r2SCAN meta-GGA gives inverse Heusler SnRuMn2 (No. 216) an energy of formation of -0.13 eV per atom.

r2SCAN meta-GGA predicts that Co2CaSrO5 (No. 47) has a largest atomic moment of 2.55 μB, a magnetisation of 0.00 T and a lead of parallel spins over the best other order of -254 meV per magnetic atom.

DFT (PBE) predicts that sodium cyanate (No. 19) has a net moment of 0.00 μB per atom.

DFT (PBE) gives Li3As (P6/mmm) a net moment of 0.00 μB per atom.